{"formula": "NbRh2Pd", "sg": "P4/mmm", "xc": "DFT (r2SCAN)", "σ_abs/V for a small spherical nanoparticle in water at λ = 400–700 nm [μm²/μm³]": 6.3, "σ_abs/V for a small spherical nanoparticle in water at λ = 700–1350 nm [μm²/μm³]": 2.4}